Simulation summary

Within r2SCAN+rVV10//rev-vdW-DF2, MoHCp(CO)3 adsorbed on Mo(110) precovered with 11.4 H per nm² (surface cell area 1.75 nm²) (remark: the same calculation in rev-vdW-DF2 missed its lab check on clean surfaces; it may split as it lands) is found to have an adsorption energy (negative if bound) of -5.09 eV.
An O atom (bonded to 1 In, 1 Ga and 2 Zn; 2.81 Å from the defect) at interstitial H (charge -1; as a hydroxyl; nearest metals Ga at 2.3 Å, In at 2.7 Å, In at 2.8 Å, In at 3.1 Å and Ga at 3.2 Å) in amorphous phase of In-Ga-Zn-O with 2:3:1 cation stoichiometry was studied in LAK on r2SCAN geometries (remark: such values missed their lab check; a learned potential made the glass; it may ionize in a larger cell; metals trap two of the electrons, and in HSE06 such forms are almost never as stable as charge +1), where its quadrupole coupling C_Q of ¹⁷O equals 2.27 MHz.
Within DFT-PBEsol, Mg-Ta co-doped m-Hf₀.₅Zr₀.₅O₂ (P21/c), 3.12 cat% Mg and 6.25 cat% Ta (fully relaxed Zr₁₅Hf₁₄Ta₂MgO₆₄ supercell, one special quasi-random structure) (remark: not checked against measurements) is found to have an energy relative to the polar Pca21 phase of -55.3 meV per formula unit.
Within ωB97M-V/C-PCM//B3LYP-D4 with no outer waters and a literature proton hydration energy, the aqueous equilibrium [Hf(C2H5NO2)(OH)2(H2O)3]²⁺ ⇌ [Hf(C2H4NO2)(OH)2(H2O)3]⁺ + H⁺ (ligand, in any protonation state: glycinate) (remark: the same calculation in ωB97M-V/SMD missed its lab check) is found to have a pKa at 25 °C of -3.0.
Within r2SCAN with a full core hole, an O atom (neighbours Ga at 1.86 Å (which has 4 O), Ga at 1.87 Å (4 O), Ga at 1.92 Å (4 O); 2.36 Å from the defect) at an O vacancy (charge 0; the missing O was bonded to 3 Ga; nearest metals Ga at 1.6 Å, Ga at 1.8 Å, Ga at 2.1 Å, Ga at 3.1 Å and Ga at 3.3 Å) in Ga₂O₃ in the amorphous phase (broadening = 1 eV, energy calibrated to expt. ZnO peak) (remark: not checked against measurements; a learned potential made the glass) is found to have a peak cross-section of the O K-edge absorption (1st of 4 peaks) of 1.06 Mb, a peak cross-section of the O K-edge absorption (2nd of 4 peaks) of 1.01 Mb, a peak cross-section of the O K-edge absorption (3rd of 4 peaks) of 0.71 Mb and a peak cross-section of the O K-edge absorption (4th of 4 peaks) of 0.53 Mb.
Within r2SCAN on HSE06 geometries, a Ca-on-Y substitution (Ca_{Y}) in cubic yttrium sesquioxide in Ia3̄ (charge 0, spin 1/2, on the Y site with 6 O at a mean 2.28 Å, about C1 symmetry, nucleus: Y with 6 O at 2.17 to 2.53 Å, 2.53 Å from the atom with the most spin) (remark: a lower, rearranged state exists; the isotropic part lacks core polarization) is found to have an isotropic ⁸⁹Y hyperfine coupling a of 7.67 MHz and an axial ⁸⁹Y hyperfine coupling b (A∥ = a + 2b) of -1.83 MHz.
Within DFT-r2SCAN, Na substituting for Cd at the Te core of a 30° Shockley partial in CdTe (cadmium(II) telluride) in F4̄3m (b = 1/6⟨112⟩, ξ ∥ ⟨110⟩, slip plane (111), lowest-energy core configuration found, one defect every 18.5 Å along the line) (remark: not checked against measurements; includes the potential of a charged line, which depends on the cell) is found to have a transition level above the bulk valence band (+1/-1, at the core) of 0.83 eV.
an oxygen vacancy (V_O) in the vicinity of the β-Ga₂O₃(010)/amorphous SiO₂ interface (d = 3.1 Å from interface 1 into a-SiO₂, local coordination 2 × Si) was studied in DFT-HSE06 (remark: one site in one model; a metastable level; a nearby site is lower; a lower state of another sort isn't counted; this method missed its lab check; includes rebonding), where its mass-weighted displacement ΔQ between the charge states (+2/+1) equals 12.8 amu^½ Å.